Simulation summary

Formula  Symmetry  Case  Theory  Remark  Result
an isolated pair of neutral La and Lu atoms  -  lowest electronic state found, classical scattering by the repulsive part of the potential, by centre-of-mass energy  scalar-relativistic PBE0  not checked against measurements  elastic momentum-transfer cross section Q$_{m}$ at 100 eV 5.62 Å²; elastic momentum-transfer cross section Q$_{m}$ at 300 eV 3.64 Å²; elastic momentum-transfer cross section Q$_{m}$ at 1000 eV 2.09 Å²; elastic momentum-transfer cross section Q$_{m}$ at 3000 eV 1.18 Å²
hydrogen-covered (100) face of Si$_{0.5}$Ge$_{0.5}$ (2×1 phase, one H bound to each dimer atom)  -  band of the bend of GeH bonded to Ge and two Si (mixed with the bend of GeH bonded to three Si; 2 modes per cell) at the reacting site before the step Si-H* + MoO2Cl2 → Si-MoO2Cl* + HCl, 1.2 nm² cell  DFT (PBEsol)  one random arrangement of the alloy  intensity-weighted average harmonic wavenumber 539 cm^-1
tetragonal (P42/nmc) phase of ZrO$_{2}$ doped with Sc on 6.25% of cation sites, with 1.56% of the O sites vacant for charge compensation  -  clamped to the polar phase's (001) plane at -1% biaxial strain, in its own lowest orientation, one quasi-random Zr30Sc2O63 cell  r²SCAN+rVV10  -  CN_eff(Sc) 6.1; average bond length l$_{av}$ of Sc 2.136 angstrom; CN_eff(Zr) 6.7; average bond length l$_{av}$ of Zr 2.151 angstrom; CN_eff(O) 3.4; average bond length l$_{av}$ of O 2.151 angstrom
Al/Ru-terminated RuAl(110) slab with Cu substituted for one of its top-layer Ru atoms  -  -  BEEF-vdW on rescaled rev-vdW-DF2 geometries  the same calculation in rev-vdW-DF2 missed its lab check on pure metals  E$_{sub}$ (Cu replacing Ru, solid Cu and Ru as references) -0.29 eV; E$_{segr}$ from a like site at 4.2 Å depth to this site (negative if exothermic) -0.68 eV
gas-phase ion-pair process e⁻ + Hf(SH)$_{4}$ → Hf(SH)$_{3}$⁺ + SH⁻ + e⁻  -  -  CCSD(T)//ωB97X-D3(BJ)  not checked against measurements  thermodynamic energy threshold E$_{thr}$ at 0 K 8.85 eV
monoclinic gallium(III) oxide  -  Fe-on-Ga substitution, on the Ga site with 6 O neighbours at a mean 2.00 Å, net spin 4 μB at charge +1 and 5 μB at charge 0  DD-r²SCAN  the spin is unsure; the host also self-traps holes; such values missed their lab check  Franck-Condon photoionization energy for hole release from charge +1 2.06 eV
polar orthorhombic (Pca21) HfO2 with In on 12.5% of the cation sites and Ta on 12.5% of the cation sites  -  stress-free, one quasi-random Hf24In4Ta4O64 cell  DFT (r2SCAN)  not checked against measurements  mean optical dielectric constant 4.80
single gas-phase pair of neutral Y and Tc atoms  -  lowest electronic state found, classical scattering by the repulsive part of the potential, by centre-of-mass energy  scalar-relativistic r²SCAN  not checked against measurements  elastic momentum-transfer cross section Q$_{m}$ at 100 eV 4.48 Å²; elastic momentum-transfer cross section Q$_{m}$ at 300 eV 2.99 Å²; elastic momentum-transfer cross section Q$_{m}$ at 1000 eV 1.71 Å²; elastic momentum-transfer cross section Q$_{m}$ at 3000 eV 0.890 Å²
AlMo$_{3}$  Pm-3n  unsupported (100) film with a thickness of 0.43 nm, made, 3 atomic layers, both faces Al/Mo-terminated, 300 K, current along the less conductive in-plane <100> axis  RPBE on rescaled r²SCAN geometries  not checked against measurements; functionals differ widely on its moments  ballistic electrical conductance per unit transverse length 4.98 G₀/nm; specific ballistic conductance G$_{b}$/A 0.884 ×10¹⁵ S/m²; ratio of ballistic conductance per cross-sectional area to that of the bulk 1.57; fraction of bulk conductivity at the same constant scattering time 1.30
hydroxylated α-Al$_{2}$O$_{3}$(0001) (15.3 bridging OH/nm²)  -  ordered monolayer of the aminosilane C10H17NSi (O-H* + R-SiMe2(NMe2) → O-SiMe2R* + HNMe2, R = phenyl)  r²SCAN+rVV10 on rev-vdW-DF2 geometries  not checked against measurements; a small difference, which magnifies errors  reaction energy ΔE$_{r}$ per molecule inserted into the monolayer (from 2.04 to 2.56 molecules/nm², negative if downhill) 0.9 eV
gas-phase reaction Ga(OEt)3 → Ga(OH)(OEt)2 + C2H4  -  -  PBE0-D3(BJ)  not checked against measurements  ΔH$_{rxn}$ at 298 K 64.8 kJ/mol; entropy change of the reaction at 298 K and 1 bar 171 J/(mol K)
reaction Mo(cyclo[CCHCHCHCHCH])(C6H6)* → Mo(C6H6)* + cyclo[CCHCHCHCHCH]* on Si-terminated tetragonal MoSi2(112)  -  -  harmonic transition-state theory on rev-vdW-DF2  this method missed its lab check on barriers; the path may rise further; only an estimate, as no saddle converged  200 °C forward rate constant, log10(k/s⁻¹) 5.4; 300 °C forward rate constant, log10(k/s⁻¹) 6.7; 400 °C forward rate constant, log10(k/s⁻¹) 7.6; lg(k$_{rev}$/s⁻¹) at 300 °C, site-normalised, unit coverages -6.2